Relaxed structures from a DFT study of these cases:
- tris(acetylacetonato)ruthenium adsorbed on amorphous Al2O3 with 7.2 OH per nm²
- the reaction O-H* + Ru(acac)3 → O-Ru(acac)2* + Hacac (Ru(acac)3 = tris(acetylacetonato)ruthenium) on amorphous Al2O3 with 7.2 OH per nm²
- the reaction Ru(acac)3 → Ru(acac)2* + acac* (Ru(acac)3 = tris(acetylacetonato)ruthenium) on amorphous Al2O3 with 7.2 OH per nm²

They can include metastable forms and reference structures, such as a clean host or a free molecule. Learned potentials proposed many of the starting structures, and made any amorphous part.

A slab (Al72H28O122), relaxed in r2SCAN+rVV10 with the first 104 atoms held:
222
Lattice="14.9465 0 0 -0.4733 14.8365 0 0 0 35" pbc="T T F"
H 10.179 3.767 6
H 2.469 11.185 6
H 1.038 0.044 6.198
H 8.275 7.462 6.198
H 3.041 3.541 6.731
H 10.277 10.959 6.731
O 0.355 0.411 6.761
O 10.582 3.503 6.828
O 7.592 7.829 6.761
O 2.872 10.921 6.828
H 12.92 3.476 7.071
H 5.21 10.894 7.071
O 3.419 3.941 7.52
O 10.655 11.36 7.52
H 5.532 0.909 7.611
H 12.769 8.327 7.611
O 12.959 4.206 7.703
H 6.51 6.627 7.696
O 5.249 11.624 7.703
H 13.746 14.045 7.696
O 0.908 3.279 7.923
O 9.609 5.759 7.856
O 8.144 10.697 7.923
O 1.899 13.177 7.856
O 2.869 1.349 8.008
O 5.553 1.782 8.013
O 10.106 8.767 8.008
O 12.79 9.2 8.013
O 9.796 0.95 8.106
Al 0.861 1.464 8.097
Al 9.611 2.621 8.104
O 7.967 3.343 8.13
Al 11.228 4.802 8.081
O 2.086 8.368 8.106
Al 8.097 8.882 8.097
Al 1.901 10.039 8.104
O 0.257 10.761 8.13
Al 3.518 12.22 8.081
O 6.422 5.827 8.281
O 13.659 13.245 8.281
Al 8.092 5.105 8.485
Al 0.382 12.523 8.485
Al 4.02 2.601 8.626
O 11.853 6.381 8.639
Al 11.257 10.019 8.626
O 4.143 13.8 8.639
O 14.058 1.818 8.656
O 6.348 9.236 8.656
Al 2.06 4.405 8.78
Al 10.14 7.227 8.85
Al 9.296 11.824 8.78
Al 2.43 14.646 8.85
Al 14.329 3.702 8.858
Al 6.62 11.12 8.858
O 3.364 5.818 9.201
O 10.6 13.236 9.201
Al 6.812 2.434 9.336
O 10.482 3.667 9.326
Al 14.048 9.853 9.336
O 2.772 11.086 9.326
Al 10.332 0.011 9.432
O 1.192 0.202 9.424
Al 2.622 7.429 9.432
O 8.428 7.62 9.424
O 5.396 3.583 9.509
O 0.506 5.039 9.528
Al 5.085 5.312 9.5
O 12.633 11.001 9.509
O 7.743 12.458 9.528
Al 12.322 12.73 9.5
O 2.82 3.28 9.972
O 10.057 10.698 9.972
Al 12.64 7.015 10.114
Al 4.93 14.433 10.114
O 6.635 0.832 10.174
Al 13.199 1.684 10.16
O 8.344 5.219 10.245
O 13.872 8.251 10.174
Al 5.489 9.102 10.16
O 0.634 12.638 10.245
O 11.574 0.961 10.329
O 3.864 8.38 10.329
O 13.266 3.426 10.36
O 5.556 10.844 10.36
O 3.74 0.205 10.503
O 10.977 7.623 10.503
O 8.234 2.634 10.619
O 0.524 10.052 10.619
Al 7.493 6.852 10.739
O 1.411 7.275 10.674
Al -0.216 14.27 10.739
O 8.648 14.694 10.674
Al 9.451 3.925 10.782
Al 1.741 11.344 10.782
O 5.783 6.028 10.955
O 13.02 13.446 10.955
O 13.334 5.786 11.122
O 5.624 13.205 11.122
Al 0.322 5.853 11.183
Al 7.559 13.271 11.183
O 14.385 0.993 11.252
O 6.675 8.411 11.252
Al 7.978 1.094 11.604
Al 0.268 8.512 11.604
Al 2.661 3.552 11.642
Al 9.899 10.976 11.644
Al 12.513 4.328 11.701
Al 4.797 11.745 11.695
O 10.711 4.458 11.951
O 2.991 11.886 11.956
Al 2.938 0.411 12.085
Al 11.053 0.919 12.085
Al 10.182 7.834 12.092
Al 3.338 8.341 12.08
O 1.123 4.374 12.189
O 8.625 6.936 12.203
O 8.365 11.794 12.205
O 0.911 14.346 12.209
O 3.996 4.348 12.501
O 11.244 11.75 12.507
O 9.551 1.695 12.571
O 2.816 2.096 12.571
O 0.156 6.92 12.625
O 1.843 9.128 12.566
O 4.646 9.483 12.642
O 10.052 9.524 12.584
O 7.379 14.34 12.62
O 12.365 2.042 12.666
Al 5.189 5.755 12.697
Al 12.42 13.165 12.686
O 6.63 1.704 12.755
O 13.89 9.117 12.777
Al 13.956 1.24 12.898
Al 6.237 8.664 12.895
O 3.743 6.941 13.076
O 10.963 14.335 13.065
O 11.4 7.203 13.166
O 3.67 14.606 13.176
O 6.645 4.774 13.322
O 13.884 12.19 13.324
O 12.707 4.526 13.51
O 6.248 7.079 13.545
O 4.98 11.968 13.507
O 13.467 14.485 13.53
Al 7.839 6.293 13.708
Al 0.108 13.712 13.707
Al 5.417 0.804 13.766
Al 6.65 3.114 13.827
Al 10.841 4.856 13.808
Al 12.675 8.204 13.787
Al 13.88 10.534 13.833
Al 3.118 12.301 13.806
Al 0.686 3.841 13.869
Al 7.925 11.252 13.891
O 14.495 2.504 13.967
O 6.735 9.963 13.951
Al 3.675 3.452 14.053
Al 10.893 10.827 14.05
Al 9.487 2.05 14.316
O 9.112 5.141 14.31
Al 0.361 6.877 14.331
Al 1.774 9.481 14.307
Al 7.58 14.297 14.323
Al 4.859 10.229 14.429
O 1.395 12.59 14.358
O 5.06 2.46 14.492
Al 12.562 2.791 14.465
O 10.802 3.169 14.539
O 12.302 9.869 14.495
O 3.093 10.599 14.544
H 8.693 4.246 14.64
H 0.967 11.661 14.657
O 8.073 2.908 14.797
O 2.06 3.125 14.785
O 0.117 5.202 14.803
O 0.376 10.371 14.799
O 9.279 10.509 14.813
O 7.317 12.619 14.802
O 1.327 0.059 14.909
O 9.503 0.324 14.882
O 3.983 5.093 14.902
O 13.643 7.218 14.92
O 8.621 7.449 14.904
O 1.81 7.766 14.879
O 11.168 12.486 14.912
Al 10.745 14.391 14.937
O 5.916 14.659 14.903
Al 3.537 7.007 14.959
Al 13.171 5.44 15.089
Al 5.442 12.902 15.055
O 12.314 1.094 15.177
O 4.643 8.557 15.193
O 11.395 5.761 15.324
O 3.666 13.195 15.346
Al 1.519 1.649 15.651
Al 8.749 9.021 15.708
O 13.115 3.798 15.94
H 4.085 5.043 15.87
Al 9.879 6.51 15.887
H 5.283 8.358 15.894
H 11.198 12.434 15.885
Al 2.129 13.943 15.865
O 5.355 11.269 15.961
H 12.655 0.973 16.072
O 3.002 0.876 16.394
H 13.915 3.41 16.353
O 10.245 8.276 16.459
H 4.609 11.263 16.571
O 3.631 6.636 16.687
O 10.839 14.082 16.694
O 0.315 2.191 16.778
O 7.481 9.354 16.803
H 6.99 10.178 16.771
H 3.579 1.167 17.099
O 9.203 5.767 17.271
H 10.614 8.48 17.319
O 1.478 13.281 17.308
H 10.29 14.582 17.296
H 3.426 7.284 17.359
H 1.24 12.361 17.398
H 9.367 4.846 17.465
H 0.204 1.719 17.604

A slab (Al72C10H41O126Ru, net moment 1 μB), relaxed in r2SCAN+rVV10 with the first 104 atoms held:
250
Lattice="14.9465 0 0 -0.4733 14.8365 0 0 0 35" pbc="T T F"
H 10.179 3.767 6
H 2.469 11.185 6
H 1.038 0.044 6.198
H 8.275 7.462 6.198
H 3.041 3.541 6.731
H 10.277 10.959 6.731
O 0.355 0.411 6.761
O 10.582 3.503 6.828
O 7.592 7.829 6.761
O 2.872 10.921 6.828
H 12.92 3.476 7.071
H 5.21 10.894 7.071
O 3.419 3.941 7.52
O 10.655 11.36 7.52
H 5.532 0.909 7.611
H 12.769 8.327 7.611
O 12.959 4.206 7.703
H 6.51 6.627 7.696
O 5.249 11.624 7.703
H 13.746 14.045 7.696
O 0.908 3.279 7.923
O 9.609 5.759 7.856
O 8.144 10.697 7.923
O 1.899 13.177 7.856
O 2.869 1.349 8.008
O 5.553 1.782 8.013
O 10.106 8.767 8.008
O 12.79 9.2 8.013
O 9.796 0.95 8.106
Al 0.861 1.464 8.097
Al 9.611 2.621 8.104
O 7.967 3.343 8.13
Al 11.228 4.802 8.081
O 2.086 8.368 8.106
Al 8.097 8.882 8.097
Al 1.901 10.039 8.104
O 0.257 10.761 8.13
Al 3.518 12.22 8.081
O 6.422 5.827 8.281
O 13.659 13.245 8.281
Al 8.092 5.105 8.485
Al 0.382 12.523 8.485
Al 4.02 2.601 8.626
O 11.853 6.381 8.639
Al 11.257 10.019 8.626
O 4.143 13.8 8.639
O 14.058 1.818 8.656
O 6.348 9.236 8.656
Al 2.06 4.405 8.78
Al 10.14 7.227 8.85
Al 9.296 11.824 8.78
Al 2.43 14.646 8.85
Al 14.329 3.702 8.858
Al 6.62 11.12 8.858
O 3.364 5.818 9.201
O 10.6 13.236 9.201
Al 6.812 2.434 9.336
O 10.482 3.667 9.326
Al 14.048 9.853 9.336
O 2.772 11.086 9.326
Al 10.332 0.011 9.432
O 1.192 0.202 9.424
Al 2.622 7.429 9.432
O 8.428 7.62 9.424
O 5.396 3.583 9.509
O 0.506 5.039 9.528
Al 5.085 5.312 9.5
O 12.633 11.001 9.509
O 7.743 12.458 9.528
Al 12.322 12.73 9.5
O 2.82 3.28 9.972
O 10.057 10.698 9.972
Al 12.64 7.015 10.114
Al 4.93 14.433 10.114
O 6.635 0.832 10.174
Al 13.199 1.684 10.16
O 8.344 5.219 10.245
O 13.872 8.251 10.174
Al 5.489 9.102 10.16
O 0.634 12.638 10.245
O 11.574 0.961 10.329
O 3.864 8.38 10.329
O 13.266 3.426 10.36
O 5.556 10.844 10.36
O 3.74 0.205 10.503
O 10.977 7.623 10.503
O 8.234 2.634 10.619
O 0.524 10.052 10.619
Al 7.493 6.852 10.739
O 1.411 7.275 10.674
Al -0.216 14.27 10.739
O 8.648 14.694 10.674
Al 9.451 3.925 10.782
Al 1.741 11.344 10.782
O 5.783 6.028 10.955
O 13.02 13.446 10.955
O 13.334 5.786 11.122
O 5.624 13.205 11.122
Al 0.322 5.853 11.183
Al 7.559 13.271 11.183
O 14.385 0.993 11.252
O 6.675 8.411 11.252
Al 7.978 1.094 11.604
Al 0.268 8.512 11.604
Al 2.66 3.553 11.639
Al 9.878 10.976 11.644
Al 12.516 4.328 11.693
Al 4.817 11.725 11.736
O 10.716 4.445 11.95
O 3.004 11.884 11.96
Al 2.928 0.41 12.077
Al 11.051 0.917 12.085
Al 10.186 7.832 12.093
Al 3.352 8.373 12.088
O 1.119 4.371 12.183
O 8.639 6.919 12.184
O 8.355 11.796 12.224
O 0.901 14.351 12.197
O 3.99 4.352 12.501
O 11.228 11.748 12.506
O 9.55 1.7 12.57
O 2.812 2.098 12.573
O 0.153 6.919 12.627
O 1.84 9.131 12.571
O 4.652 9.52 12.638
O 10.05 9.527 12.597
O 7.384 14.35 12.62
O 6.611 1.712 12.731
O 12.371 2.038 12.667
Al 5.185 5.763 12.694
Al 12.406 13.157 12.677
O 13.895 9.119 12.781
Al 13.957 1.232 12.898
Al 6.22 8.677 12.901
O 3.755 6.96 13.078
O 10.952 14.331 13.066
O 11.416 7.217 13.158
O 3.652 14.598 13.166
O 6.635 4.759 13.32
O 13.877 12.184 13.315
O 12.716 4.502 13.502
O 6.264 7.074 13.53
O 13.449 14.473 13.519
O 5.001 11.993 13.562
Al 5.418 0.78 13.727
Al 7.842 6.256 13.67
Al 0.092 13.694 13.676
Al 6.634 3.099 13.824
Al 10.838 4.809 13.8
Al 12.684 8.209 13.788
Al 13.886 10.533 13.837
Al 3.16 12.32 13.817
Al 0.687 3.848 13.859
Al 7.904 11.27 13.927
O 14.523 2.48 13.983
Al 3.67 3.446 14.046
O 6.756 9.947 13.968
Al 10.874 10.8 14.034
Al 9.475 2.035 14.314
O 9.106 5.086 14.276
Al 0.371 6.887 14.332
Al 1.787 9.498 14.313
O 1.406 12.598 14.313
Al 7.579 14.297 14.324
O 5.044 2.435 14.498
Al 12.567 2.781 14.469
O 10.805 3.135 14.549
O 12.302 9.875 14.499
Al 4.881 10.269 14.541
H 8.681 4.208 14.622
O 3.102 10.61 14.555
H 0.991 11.682 14.626
O 8.049 2.87 14.806
O 2.055 3.132 14.787
O 0.12 5.205 14.794
O 8.671 7.388 14.833
O 0.377 10.376 14.808
O 9.267 10.489 14.837
O 7.355 12.647 14.846
O 1.275 0.059 14.867
O 9.516 0.322 14.885
O 3.989 5.09 14.896
O 13.647 7.218 14.924
O 1.82 7.775 14.882
O 11.153 12.482 14.913
Al 10.751 14.389 14.936
O 5.918 14.685 14.886
Al 3.552 7.021 14.962
Al 13.179 5.438 15.066
O 12.353 1.089 15.178
O 4.675 8.548 15.206
Al 5.448 12.93 15.223
O 11.399 5.734 15.291
O 3.638 13.25 15.366
Al 1.435 1.651 15.591
Al 8.736 8.946 15.62
H 5.381 8.348 15.846
Al 2.07 13.944 15.819
H 12.922 0.896 15.934
O 13.115 3.805 15.933
H 4.09 5.046 15.864
Al 9.9 6.488 15.856
H 11.283 12.385 15.867
O 5.368 11.283 15.997
O 2.864 0.87 16.446
H 13.904 3.4 16.351
O 10.274 8.256 16.387
O 0.199 2.131 16.727
O 3.606 6.62 16.69
O 7.404 8.981 16.703
O 10.853 14.105 16.704
H 3.681 1.251 16.765
H 5.915 1.096 16.86
H 1.042 12.249 17.039
O 1.256 13.178 17.144
H 10.65 8.463 17.242
H 7.372 9.807 17.193
H 11.066 0.003 17.261
O 9.255 5.747 17.262
H 3.475 7.309 17.339
H 9.419 4.816 17.406
O 5.725 13.418 17.497
H 0.284 1.84 17.635
H 9.961 10.829 17.558
O 7.582 11.405 17.831
H 10.202 12.551 17.843
C 5.822 0.851 17.922
Ru 5.577 11.511 17.937
C 4.912 14.267 18.082
H 6.823 0.971 18.344
C 9.867 11.613 18.311
H 5.146 1.541 18.424
O 3.651 11.569 18.439
C 8.44 11.756 18.714
C 3.785 13.93 18.794
C 3.192 12.647 18.934
H 10.507 11.398 19.165
H 3.239 14.747 19.245
H 1.437 11.616 19.56
C 2.003 12.506 19.825
H 1.362 13.381 19.776
O 5.785 11.824 19.914
C 8.115 12.234 19.987
C 6.833 12.215 20.532
H 8.933 12.527 20.629
H 2.374 12.384 20.849
C 6.604 12.613 21.958
H 5.855 13.406 21.994
H 7.517 12.952 22.441
H 6.199 11.762 22.51

A slab (Al72C10H41O126Ru, net moment 1 μB), relaxed in r2SCAN+rVV10 with the first 104 atoms held:
250
Lattice="14.9465 0 0 -0.4733 14.8365 0 0 0 35" pbc="T T F"
H 10.179 3.767 6
H 2.469 11.185 6
H 1.038 0.044 6.198
H 8.275 7.462 6.198
H 3.041 3.541 6.731
H 10.277 10.959 6.731
O 0.355 0.411 6.761
O 10.582 3.503 6.828
O 7.592 7.829 6.761
O 2.872 10.921 6.828
H 12.92 3.476 7.071
H 5.21 10.894 7.071
O 3.419 3.941 7.52
O 10.655 11.36 7.52
H 5.532 0.909 7.611
H 12.769 8.327 7.611
O 12.959 4.206 7.703
H 6.51 6.627 7.696
O 5.249 11.624 7.703
H 13.746 14.045 7.696
O 0.908 3.279 7.923
O 9.609 5.759 7.856
O 8.144 10.697 7.923
O 1.899 13.177 7.856
O 2.869 1.349 8.008
O 5.553 1.782 8.013
O 10.106 8.767 8.008
O 12.79 9.2 8.013
O 9.796 0.95 8.106
Al 0.861 1.464 8.097
Al 9.611 2.621 8.104
O 7.967 3.343 8.13
Al 11.228 4.802 8.081
O 2.086 8.368 8.106
Al 8.097 8.882 8.097
Al 1.901 10.039 8.104
O 0.257 10.761 8.13
Al 3.518 12.22 8.081
O 6.422 5.827 8.281
O 13.659 13.245 8.281
Al 8.092 5.105 8.485
Al 0.382 12.523 8.485
Al 4.02 2.601 8.626
O 11.853 6.381 8.639
Al 11.257 10.019 8.626
O 4.143 13.8 8.639
O 14.058 1.818 8.656
O 6.348 9.236 8.656
Al 2.06 4.405 8.78
Al 10.14 7.227 8.85
Al 9.296 11.824 8.78
Al 2.43 14.646 8.85
Al 14.329 3.702 8.858
Al 6.62 11.12 8.858
O 3.364 5.818 9.201
O 10.6 13.236 9.201
Al 6.812 2.434 9.336
O 10.482 3.667 9.326
Al 14.048 9.853 9.336
O 2.772 11.086 9.326
Al 10.332 0.011 9.432
O 1.192 0.202 9.424
Al 2.622 7.429 9.432
O 8.428 7.62 9.424
O 5.396 3.583 9.509
O 0.506 5.039 9.528
Al 5.085 5.312 9.5
O 12.633 11.001 9.509
O 7.743 12.458 9.528
Al 12.322 12.73 9.5
O 2.82 3.28 9.972
O 10.057 10.698 9.972
Al 12.64 7.015 10.114
Al 4.93 14.433 10.114
O 6.635 0.832 10.174
Al 13.199 1.684 10.16
O 8.344 5.219 10.245
O 13.872 8.251 10.174
Al 5.489 9.102 10.16
O 0.634 12.638 10.245
O 11.574 0.961 10.329
O 3.864 8.38 10.329
O 13.266 3.426 10.36
O 5.556 10.844 10.36
O 3.74 0.205 10.503
O 10.977 7.623 10.503
O 8.234 2.634 10.619
O 0.524 10.052 10.619
Al 7.493 6.852 10.739
O 1.411 7.275 10.674
Al -0.216 14.27 10.739
O 8.648 14.694 10.674
Al 9.451 3.925 10.782
Al 1.741 11.344 10.782
O 5.783 6.028 10.955
O 13.02 13.446 10.955
O 13.334 5.786 11.122
O 5.624 13.205 11.122
Al 0.322 5.853 11.183
Al 7.559 13.271 11.183
O 14.385 0.993 11.252
O 6.675 8.411 11.252
Al 7.978 1.094 11.604
Al 0.268 8.512 11.604
Al 2.66 3.542 11.643
Al 9.897 10.971 11.641
Al 12.508 4.329 11.701
Al 4.812 11.751 11.718
O 3.006 11.889 11.95
O 10.701 4.465 11.957
Al 2.941 0.395 12.089
Al 11.046 0.92 12.081
Al 10.172 7.83 12.085
Al 3.344 8.332 12.087
O 1.127 4.368 12.199
O 8.613 6.93 12.221
O 8.357 11.793 12.17
O 0.906 14.354 12.207
O 4.005 4.32 12.501
O 11.241 11.765 12.498
O 9.548 1.705 12.568
O 2.829 2.087 12.584
O 0.135 6.919 12.617
O 1.842 9.116 12.56
O 10.052 9.517 12.574
O 7.385 14.344 12.611
O 12.359 2.048 12.663
Al 5.176 5.736 12.685
O 4.67 9.433 12.688
Al 12.427 13.176 12.691
O 6.623 1.681 12.766
O 13.88 9.119 12.777
Al 13.953 1.245 12.897
Al 6.264 8.642 12.903
O 3.704 6.899 13.059
O 10.96 14.344 13.068
O 11.374 7.203 13.182
O 3.651 14.56 13.19
O 6.635 4.749 13.328
O 13.897 12.197 13.32
O 12.689 4.535 13.514
O 6.212 7.048 13.526
O 5.024 11.929 13.528
O 13.472 14.493 13.536
Al 7.798 6.276 13.714
Al 0.119 13.716 13.709
Al 5.426 0.74 13.781
Al 6.632 3.088 13.837
Al 10.825 4.863 13.814
Al 12.654 8.219 13.782
Al 13.895 10.54 13.832
Al 7.904 11.264 13.843
Al 3.205 12.339 13.825
Al 0.682 3.842 13.881
O 14.479 2.514 13.969
Al 3.667 3.401 14.039
O 6.865 9.853 13.992
Al 10.921 10.877 14.046
Al 9.471 2.052 14.309
Al 0.325 6.884 14.32
Al 1.77 9.491 14.299
Al 7.566 14.275 14.31
O 9.097 5.167 14.351
O 1.438 12.616 14.35
O 5.049 2.414 14.507
Al 12.549 2.797 14.46
O 10.787 3.173 14.538
O 12.305 9.888 14.501
Al 4.818 10.191 14.46
O 3.07 10.615 14.512
H 1.03 11.704 14.645
H 8.679 4.26 14.671
O 8.065 2.92 14.808
O 2.051 3.107 14.801
O 0.099 5.207 14.806
O 0.372 10.37 14.808
O 9.305 10.595 14.766
O 7.367 12.608 14.784
O 1.33 0.054 14.922
O 9.489 0.33 14.878
O 3.958 5.059 14.907
Al 3.473 6.964 14.922
O 13.612 7.222 14.919
O 8.507 7.465 14.945
O 1.763 7.766 14.866
O 11.248 12.522 14.909
Al 10.734 14.401 14.938
O 5.928 14.632 14.921
Al 13.15 5.444 15.089
O 12.305 1.102 15.182
O 4.558 8.478 15.196
O 11.373 5.761 15.341
Al 5.517 12.84 15.338
O 3.704 13.198 15.404
Al 8.731 9.108 15.559
Al 1.515 1.633 15.671
O 13.097 3.802 15.945
H 3.939 4.996 15.877
Al 9.858 6.559 15.852
O 5.341 11.1 15.9
H 11.312 12.455 15.877
Al 2.139 13.908 15.871
H 12.711 0.965 16.046
H 4.812 8.452 16.131
H 13.9 3.414 16.349
O 10.263 8.351 16.261
O 2.967 0.843 16.458
O 3.411 6.625 16.684
O 10.799 14.078 16.697
O 0.299 2.18 16.791
H 10.901 8.696 16.885
O 7.717 9.661 16.905
H 8.152 0.538 17.109
H 3.605 1.156 17.096
H 2.737 7.101 17.169
H 1.193 12.257 17.214
O 6.425 12.879 17.232
H 6.42 0.575 17.301
O 9.196 5.925 17.307
O 1.388 13.194 17.257
H 10.311 14.635 17.301
H 7.519 8.919 17.495
H 0.166 1.676 17.595
H 9.422 5.037 17.578
Ru 6.082 10.894 17.688
C 7.344 0.303 17.81
C 6.889 13.679 18.129
O 5.548 9.031 18.163
O 4.596 11.786 18.606
H 7.479 0.905 18.706
H 4.478 6.727 18.661
C 4.664 8.8 19.068
H 2.241 12.589 19.268
C 7.451 13.258 19.338
O 7.088 10.881 19.426
C 3.787 11.138 19.366
C 4.605 7.379 19.528
C 3.812 9.762 19.619
C 7.572 11.97 19.888
H 7.87 14.051 19.941
H 5.558 7.125 19.999
C 2.77 12.01 20.032
H 3.798 7.214 20.239
H 3.089 9.401 20.337
H 2.063 11.434 20.624
H 3.284 12.725 20.68
H 9.184 11.145 20.992
C 8.331 11.803 21.171
H 8.687 12.747 21.574
H 7.694 11.304 21.903

A slab (Al72C15H49O128Ru, net moment 1 μB), relaxed in r2SCAN+rVV10 with the first 104 atoms held:
265
Lattice="14.9465 0 0 -0.4733 14.8365 0 0 0 35" pbc="T T F"
H 10.179 3.767 6
H 2.469 11.185 6
H 1.038 0.044 6.198
H 8.275 7.462 6.198
H 3.041 3.541 6.731
H 10.277 10.959 6.731
O 0.355 0.411 6.761
O 10.582 3.503 6.828
O 7.592 7.829 6.761
O 2.872 10.921 6.828
H 12.92 3.476 7.071
H 5.21 10.894 7.071
O 3.419 3.941 7.52
O 10.655 11.36 7.52
H 5.532 0.909 7.611
H 12.769 8.327 7.611
O 12.959 4.206 7.703
H 6.51 6.627 7.696
O 5.249 11.624 7.703
H 13.746 14.045 7.696
O 0.908 3.279 7.923
O 9.609 5.759 7.856
O 8.144 10.697 7.923
O 1.899 13.177 7.856
O 2.869 1.349 8.008
O 5.553 1.782 8.013
O 10.106 8.767 8.008
O 12.79 9.2 8.013
O 9.796 0.95 8.106
Al 0.861 1.464 8.097
Al 9.611 2.621 8.104
O 7.967 3.343 8.13
Al 11.228 4.802 8.081
O 2.086 8.368 8.106
Al 8.097 8.882 8.097
Al 1.901 10.039 8.104
O 0.257 10.761 8.13
Al 3.518 12.22 8.081
O 6.422 5.827 8.281
O 13.659 13.245 8.281
Al 8.092 5.105 8.485
Al 0.382 12.523 8.485
Al 4.02 2.601 8.626
O 11.853 6.381 8.639
Al 11.257 10.019 8.626
O 4.143 13.8 8.639
O 14.058 1.818 8.656
O 6.348 9.236 8.656
Al 2.06 4.405 8.78
Al 10.14 7.227 8.85
Al 9.296 11.824 8.78
Al 2.43 14.646 8.85
Al 14.329 3.702 8.858
Al 6.62 11.12 8.858
O 3.364 5.818 9.201
O 10.6 13.236 9.201
Al 6.812 2.434 9.336
O 10.482 3.667 9.326
Al 14.048 9.853 9.336
O 2.772 11.086 9.326
Al 10.332 0.011 9.432
O 1.192 0.202 9.424
Al 2.622 7.429 9.432
O 8.428 7.62 9.424
O 5.396 3.583 9.509
O 0.506 5.039 9.528
Al 5.085 5.312 9.5
O 12.633 11.001 9.509
O 7.743 12.458 9.528
Al 12.322 12.73 9.5
O 2.82 3.28 9.972
O 10.057 10.698 9.972
Al 12.64 7.015 10.114
Al 4.93 14.433 10.114
O 6.635 0.832 10.174
Al 13.199 1.684 10.16
O 8.344 5.219 10.245
O 13.872 8.251 10.174
Al 5.489 9.102 10.16
O 0.634 12.638 10.245
O 11.574 0.961 10.329
O 3.864 8.38 10.329
O 13.266 3.426 10.36
O 5.556 10.844 10.36
O 3.74 0.205 10.503
O 10.977 7.623 10.503
O 8.234 2.634 10.619
O 0.524 10.052 10.619
Al 7.493 6.852 10.739
O 1.411 7.275 10.674
Al -0.216 14.27 10.739
O 8.648 14.694 10.674
Al 9.451 3.925 10.782
Al 1.741 11.344 10.782
O 5.783 6.028 10.955
O 13.02 13.446 10.955
O 13.334 5.786 11.122
O 5.624 13.205 11.122
Al 0.322 5.853 11.183
Al 7.559 13.271 11.183
O 14.385 0.993 11.252
O 6.675 8.411 11.252
Al 7.978 1.094 11.604
Al 0.268 8.512 11.604
Al 2.657 3.548 11.642
Al 9.892 10.983 11.645
Al 12.511 4.329 11.699
Al 4.799 11.751 11.708
O 2.989 11.884 11.948
O 10.706 4.453 11.96
Al 2.941 0.407 12.09
Al 11.053 0.915 12.083
Al 10.182 7.839 12.09
Al 3.346 8.321 12.078
O 1.116 4.381 12.177
O 8.629 6.934 12.205
O 8.361 11.798 12.209
O 0.903 14.371 12.203
O 3.998 4.339 12.495
O 11.254 11.758 12.506
O 9.556 1.703 12.565
O 2.813 2.097 12.578
O 0.137 6.921 12.62
O 1.843 9.113 12.562
O 10.076 9.532 12.59
O 7.397 14.331 12.623
O 12.372 2.026 12.676
Al 5.184 5.742 12.686
O 4.653 9.413 12.672
Al 12.431 13.178 12.68
O 6.634 1.674 12.77
O 13.919 9.113 12.82
Al 13.975 1.228 12.903
Al 6.249 8.643 12.903
O 3.699 6.899 13.067
O 10.958 14.331 13.064
O 11.396 7.221 13.177
O 3.625 14.611 13.24
O 6.661 4.756 13.288
O 13.913 12.193 13.309
O 12.699 4.517 13.511
O 6.229 7.047 13.527
O 5.012 11.886 13.483
O 13.473 14.468 13.521
Al 7.821 6.267 13.69
Al 0.148 13.712 13.717
Al 5.418 0.771 13.824
Al 6.649 3.101 13.806
Al 10.828 4.82 13.818
Al 12.662 8.213 13.807
Al 13.855 10.557 13.802
Al 3.209 12.322 13.842
Al 0.673 3.859 13.851
Al 7.87 11.291 13.896
O 14.495 2.509 13.969
Al 3.683 3.439 14.042
O 6.812 9.889 13.974
Al 10.883 10.843 14.038
Al 9.479 2.037 14.308
Al 0.332 6.882 14.323
Al 1.832 9.475 14.285
Al 7.539 14.278 14.331
O 9.111 5.15 14.351
Al 4.863 10.25 14.426
O 1.505 12.726 14.392
O 5.077 2.475 14.487
Al 12.567 2.772 14.461
O 10.804 3.146 14.55
O 12.308 9.896 14.504
O 3.091 10.607 14.555
H 8.665 4.206 14.652
O 8.09 2.955 14.78
O 2.055 3.19 14.76
O 0.094 5.21 14.798
O 0.404 10.433 14.795
O 9.274 10.554 14.795
H 0.821 11.374 14.817
O 1.209 0.11 14.949
O 9.486 0.324 14.876
O 4.022 5.097 14.906
Al 3.507 6.977 14.931
O 13.624 7.225 14.939
O 8.556 7.448 14.897
O 1.761 7.78 14.885
O 11.18 12.499 14.924
O 7.362 12.628 14.897
Al 10.722 14.389 14.922
O 5.933 14.684 14.952
Al 13.159 5.429 15.087
O 12.318 1.073 15.183
O 4.577 8.509 15.16
O 11.387 5.738 15.327
O 3.749 13.152 15.407
Al 1.54 1.696 15.617
Al 8.751 9.046 15.602
Al 5.527 12.949 15.609
Al 2.207 14.023 15.643
Al 9.856 6.507 15.826
O 13.123 3.781 15.946
H 4.099 5.017 15.871
H 11.181 12.423 15.893
O 5.41 11.099 15.958
O 3.148 0.949 16.076
H 12.627 0.977 16.091
H 4.846 8.462 16.085
H 13.939 3.414 16.347
O 10.289 8.295 16.288
H 6.185 10.672 16.371
O 3.503 6.66 16.694
O 10.759 14.115 16.709
O 7.615 9.515 16.835
H 3.548 1.134 16.94
O 0.467 2.276 16.855
H 10.834 8.573 17.023
H 2.953 7.213 17.248
H 10.104 14.614 17.199
O 9.197 5.906 17.299
O 1.757 13.451 17.317
H 2.203 12.604 17.447
H 8.379 13.23 17.44
O 5.8 13.37 17.358
H 9.24 4.972 17.497
H 7.404 8.851 17.495
H 0.339 1.69 17.613
H 2.495 3.795 17.809
H 7.912 11.576 17.761
H 4.21 3.453 18.064
C 7.894 12.59 18.177
H 12.11 14.817 18.288
C 6.47 13.012 18.379
C 3.255 3.6 18.573
O 3.034 1.265 18.659
O 0.474 0.212 18.956
H 13.283 1.433 19.052
H 8.459 12.591 19.107
C 13.087 0.369 19.183
H 3.324 4.47 19.221
O 3.756 13.67 19.168
Ru 1.834 14.3 19.203
C 2.878 2.355 19.312
C 13.893 14.459 19.387
C 5.932 12.985 19.67
O 1.204 12.517 19.833
H -0.036 10.178 19.929
H 12.406 0.22 20.021
C 13.861 13.186 19.966
C 4.611 13.296 20.03
C -0.021 12.296 20.132
H 12.885 12.832 20.269
H 6.595 12.684 20.469
C 2.4 2.417 20.626
C -0.281 10.926 20.686
H 13.629 10.798 20.991
O 2.172 0.088 21.081
H 2.322 3.397 21.074
C 2.114 1.319 21.437
H 0.376 10.746 21.539
C 4.21 13.213 21.475
H 3.22 12.764 21.559
H 4.135 14.222 21.887
H 4.935 12.65 22.059
C 1.734 1.52 22.873
H 0.759 1.063 23.054
H 1.698 2.572 23.145
H 2.452 1.006 23.515
